First-principles data

According to DFT-PBEsol, monoclinic K$_{3}$NaAg$_{2}$SbBi (Pm) (remark: doubtful) has an orientationally averaged electronic relative permittivity ε$_{r}$,∞ of 9.297 and a n$_{avg}$ (long-wavelength limit, mean over directions) of 3.049.
At the EV93 level, the (100) surface plane of tetragonal CaZn$_{2}$GaAl (I$\bar{4}$m2) (10.1 Å film) (remark: doubtful) shows a DOS near E$_{F}$ (about ±0.2 eV) of 0.401 states/eV per atom.
According to optB88-vdW, the (010) surface plane of orthorhombic Sc$_{2}$Pt$_{4}$AlSi (Amm2) (8.8 Å film) has a DOS near E$_{F}$ (about ±0.2 eV) of 0.448 states/eV per atom.
At the HSEsol level, a substitutional Au impurity at the Ag site (AuAg) (site 5 of 5) in trigonal Co$_{4}$Ag$_{5}$Cu$_{3}$ (P3m1) (20% Au) shows a DOS near E$_{F}$ (about ±0.4 eV) of 0.303 states/eV per atom, a near-E$_{F}$ spin polarization of -26.48 %, a net μ$_{spin}$ per cell of 8.417 μB and a maximum spin magnetic moment on a single atom of 2.269 μB.
According to rVV10, a free-standing 2D crystal of monoclinic MnPt$_{2}$Se$_{6}$ (C2/m) (2 layers) has an IP of 5.3 eV.
According to DFT (r2SCAN), monoclinic Ga$_{6}$P$_{3}$As$_{2}$Sb (Pm) has a lattice parameter along the a axis of 5.619 Å, a b lattice parameter of 3.986 Å and a cell parameter along the c axis of 11.97 Å.
According to DFT-PBEsol, a substitutional Fe impurity at the Co site (FeCo) in tetragonal Co$_{2}$NiGa$_{3}$ (P4/mmm) (1 in 8) has a DOS near E$_{F}$ (about ±0.4 eV) of 0.565 states/eV per atom.
According to DFT (r2SCAN), the (001) surface plane of tetragonal Sr$_{2}$IrN$_{2}$ (I4/mmm) (12.4 Å film) has an E$_{surf}$ of 0.8 J m⁻².
According to rev-vdW-DF2, the (101) surface of Pt5Zn4Ga (P4/mmm) (8.4 Å film) (remark: doubtful: it includes the strain energy of another functional's geometry) has an E$_{surf}$ of 1.8 J m⁻².
According to DFT (r2SCAN), a neutral Se vacancy (VSe) (next to 2 Cd, 1 Hg and 1 Zn) in monoclinic CdHgZn$_{2}$Se$_{4}$ (Pm) (32-atom cell, from the pure elements) has a defect formation enthalpy ΔH$_{f}$ of 1.6 eV.
At the DFT (r2SCAN) level, a substitutional Cr impurity at the Mo site (CrMo) in rhombohedral WMoS$_{2}$Te$_{2}$ (R3m) (1 in 4) (remark: doubtful) shows a net μ$_{spin}$ per cell of 0.222 μB and a maximum spin magnetic moment on a single atom of 1.931 μB.
According to PET-OMAD-S (machine-learned potential), monoclinic InAl$_{2}$P$_{3}$ (Cc) has an enthalpy of formation of -0.4 eV atom⁻¹.
According to SevenNet-0 (machine-learned potential), hexagonal Ta$_{5}$CN$_{4}$ (P$\bar{6}$m2) has a bulk modulus of 313 GPa.
At the hybrid DFT (HSE06) level, Cd substituting for Cu (next to 1 Co, 1 Cu and 6 Sn) in CoAu2Cu3Sn6 (P3m1) (1 in 9) (remark: doubtful: it includes the strain energy of another functional's geometry) shows a ΔE$_{sub}$ of 0.4 eV.
At the DFT-PBEsol level, trigonal Ta$_{2}$TiSiC$_{4}$ (P3m1) (remark: without LO-TO splitting) shows a highest optical phonon frequency at Γ of 716 cm^-1.
According to DFT-PBEsol, monoclinic CaZrGe$_{2}$O$_{7}$ (C2) has an average electron effective mass of 0.49 m₀.